First-principles data

| compound | system | functional | remark | reaction energy for separately adsorbed reactants and products [eV] |
|---|---|---|---|---|
| reaction Cu(Me-amd)* + H* → Cu* + HMe-amd* on Al/Cu-terminated η2-CuAl(001) (axes b < c < a) | HMe-amd: N,N'-dimethylacetamidine, Me-amd: N,N'-dimethylacetamidinate | rev-vdW-DF2 | this method puts whole depositions too far uphill | 0.13 |
| the reaction O2* → 2 O* on Rh(111) precovered with 2.5 Me-amd per nm² | 1.57 nm² cell, Me-amd: N,N'-dimethylacetamidinate | rev-vdW-DF2 | not checked against measurements | -2.53 |
| step in which adsorbed Ti(CH3)Cl3 and adsorbed H react to give adsorbed Ti(CH3)Cl2 and adsorbed HCl on Si/Ti-terminated Ti5Si3(0001) | - | r²SCAN+rVV10//rev-vdW-DF2 | this method puts whole depositions too far uphill; run without spin, with rev-vdW-DF2's change with spin added; the program warned about an electronic state | 1.91 |
| reaction O3* → O2* + O* on Ru(10-15) precovered with 2.2 TMM per nm² | 1.35 nm² cell, tmm: trimethylenemethane | RPBE//rev-vdW-DF2 | not checked against measurements; an adsorbed state may be short-lived; it may split as it lands; the layer rearranges into a lower form than its reference; the layer has a lower arrangement that the search missed; the search may have missed a lower arrangement of the layer | -3.07 |